DFT results

Ga2SeS in P-3m1 was studied in revPBE+D3(BJ), where its elastic constant C33 equals 59.04 GPa, its elastic constant C44 equals 12.64 GPa and its Poisson's ratio (Hill average) equals 0.250.
Within r²SCAN, ordered Zn0.5Hg0.5Te in P3m1 is found to have an elastic constant C33 of 88.00 GPa, an elastic constant C44 of 15.32 GPa, a Poisson's ratio (Hill average) of 0.318, a longitudinal speed of sound in a polycrystal of 3.148 km/s, a transverse speed of sound in a polycrystal of 1.625 km/s and an elastic Debye temperature of 170.9 K.
Within DFT-LDA, InBSb2 in P-4m2 is found to have an elastic constant C33 of 117.4 GPa, an elastic constant C44 of 40.86 GPa, a Poisson's ratio (Hill average) of 0.291, a Vickers hardness (empirical estimate) of 4.827 GPa, a longitudinal speed of sound in a polycrystal of 4.191 km/s and a transverse speed of sound in a polycrystal of 2.276 km/s.
Within GGA-PBE, Sr2TlAsI2 in P-6m2 is found to have an elastic constant C33 of 44.50 GPa and an elastic constant C44 of 11.87 GPa.
Si3Ge in P-4m2 was studied in GGA-PBE, where its elastic constant C33 equals 141.3 GPa, its elastic constant C44 equals 71.13 GPa, its Poisson's ratio (Hill average) equals 0.207, its Vickers hardness (empirical estimate) equals 8.994 GPa, its longitudinal speed of sound in a polycrystal equals 7.233 km/s and its transverse speed of sound in a polycrystal equals 4.398 km/s.
PbFCl-type LaOI in P4/nmm was studied in GGA-PBE, where its elastic constant C33 equals 3.55 GPa, its elastic constant C44 equals 1.36 GPa and its Poisson's ratio (Hill average) equals 0.205.
Within PBE+D3(BJ), Y2Se3 in R-3m (same cell size and shape as La2Se3) is found to have an elastic constant C33 of 7.35 GPa, an elastic constant C44 of 4.68 GPa and a Poisson's ratio (Hill average) of 0.123.
Sr2GaSbO6 in P4/mmm (same cell size and shape as Ba2GaSbO6) was studied in r²SCAN, where its elastic constant C33 equals 163.5 GPa, its elastic constant C44 equals 82.97 GPa, its Poisson's ratio (Hill average) equals 0.208, its longitudinal speed of sound in a polycrystal equals 6.221 km/s, its transverse speed of sound in a polycrystal equals 3.779 km/s and its elastic Debye temperature equals 525.0 K.
K2SrC2O6 in R-3m was studied in LDA+U, where its elastic constant C33 equals 66.35 GPa, its elastic constant C44 equals 13.71 GPa, its Poisson's ratio (Hill average) equals 0.337, its longitudinal speed of sound in a polycrystal equals 5.349 km/s, its transverse speed of sound in a polycrystal equals 2.655 km/s and its elastic Debye temperature equals 368.1 K.
Within DFT-LDA, InScO3 in R3c is found to have an elastic constant C33 of 240.8 GPa and an elastic constant C44 of 75.32 GPa.
Within PBE+D3(BJ), Ga4Te2SeS in P3m1 is found to have an elastic constant C33 of 33.84 GPa, an elastic constant C44 of 9.97 GPa and a Poisson's ratio (Hill average) of 0.255.
SnC in P6_3mc was studied in GGA-PBEsol, where its elastic constant C33 equals 295.4 GPa and its elastic constant C44 equals 75.54 GPa.